Simulation summary

We ran MACE-MPA-0 (machine-learned potential) on Zr2AgAl in I4/mmm and found that its volume is 19.4 Å³/atom.
We ran GGA-PBEsol on tetragonal Ta2AlO6 in P4_2/mnm and found that its formation energy is -2.86 eV/atom.
We ran PET-OMAD-S (machine-learned potential) on the (110) surface of AgIn4 in I4/m (19.5 Å film) (remark: doubtful: the cells may differ in a second way, such as a distortion that only some of them made, so their differences needn't come from the stated change) and found that its surface energy is 0.48 J/m2.
When the (1 1 0) cubic ScAgCuIn surface in F-43m (13.8 Å thick) is calculated with r²SCAN, the density of states within about 0.2 eV of the Fermi level is 0.501 states/eV per atom.
When triclinic La2W2O9 is calculated with AM05, the computed widest gap near the Fermi level is 3.109 eV and the computed gap between filled and empty levels is 3.109 eV.
When the neutral Vac_Mg defect (site 1 of 3) in tetragonal Mg6VCrO8 in P4/mmm (32-atom supercell, referenced to the pure elements) is calculated with HSE06 (remark: doubtful: it includes the strain energy of another functional's geometry), the formation energy is 1.78 eV.
When the (1 0 0) tetragonal Sc3PdO surface in I4/mcm (12.1 Å thick) is calculated with r²SCAN, the work function is 2.84 eV.
We ran MACE-MPA-0 (machine-learned potential) on the neutral Cs_i defect in monoclinic CsC2O2 in C2/m (40-atom supercell, referenced to the pure elements) (remark: doubtful: it relaxed to a cell whose proportions differ from the given one's by over 8%) and found that its formation energy is -0.39 eV.
When Ni substituting for Pd in ZrPdIn5 in P4/mmm (1 in 4) is calculated with r²SCAN, the substitution energy is 0.79 eV.
When the (1 1 0) tetragonal Sr4Mg5La surface in P4/mmm (11.5 Å thick) is calculated with r²SCAN, the work function is 2.82 eV.
We ran GGA-PBEsol on the (100) surface of In2Ga3Sb5 in I-4m2 (4.4 Å film) and found that its surface energy is 0.42 J/m2.
When the (11-20) surface of NbCoGe in P63mc (6.0 Å film) is calculated with GGA-PBEsol, the work function is 4.66 eV.